With PBEsol+SOC, we obtain for Al₈RuOs₂Fe (Pm, #6) (remark: doubtful: it includes the strain energy of another functional's geometry) an OsRuAl₄–FeOsAl₄ mixing energy (Pmc21 endmembers as reference) of -1.231 meV/atom.